1. Sr₅CaAl₂O₈F₂ (space group Fmm2), Li dopant on a Sr site, on the 8d position, fractional coordinates 0.17, 0, 0.34: r²SCAN with HSE06 band edges (remark: further charges may be stable) ZPL position for electron capture by a center of charge 0 4.84 eV, reorganization energy for electron capture by the q = 0 defect 1.45 eV, mean energy of the phonons coupled to electron capture by a center of charge 0 52 meV, lower bound on the Huang–Rhys factor S for electron capture in charge state 0 27.9, configuration-coordinate crossing-point barrier for electron capture by the 0 charge state 1.98 eV, emission maximum assuming radiative electron capture by a center of charge 0 3.39 eV
2. ZrO2 (space group Pca21), C on Zr's site: r²SCAN with HSE06 band edges (remark: further charges may be stable) ZPL position for electron capture by a center of charge +1 4.56 eV, reorganization energy for electron capture by the q = +1 defect 1.14 eV, mean energy of the phonons coupled to electron capture by a center of charge +1 60 meV, lower bound on the Huang–Rhys factor S for electron capture in charge state +1 19.1, configuration-coordinate crossing-point barrier for electron capture by the +1 charge state 2.56 eV, emission maximum assuming radiative electron capture by a center of charge +1 3.42 eV
3. CaAl₄S₇ (calcium aluminum sulfide) (space group Pmn2₁), Al self-interstitial: r²SCAN with HSE06 band edges (remark: further charges may be stable) ZPL position for electron capture by a center of charge +2 2.26 eV, reorganization energy for electron capture by the q = +2 defect 0.50 eV, emission maximum assuming radiative electron capture by a center of charge +2 1.76 eV, full width at half maximum of the emission band at 300 K for electron capture at charge +2 0.45 eV
4. LiMg₄Os₂H₁₃ (lithium magnesium osmium hydride) (space group P6₃/mmc), Os on the Mg site, Wyck. 4e, frac. coords [0, 0, 0.15]: r²SCAN with HSE06 band edges (remark: further charges may be stable) ZPL position for electron capture by a center of charge +1 2.56 eV, reorganization energy for electron capture by the q = +1 defect 0.76 eV, emission maximum assuming radiative electron capture by a center of charge +1 1.80 eV, full width at half maximum of the emission band at 300 K for electron capture at charge +1 0.62 eV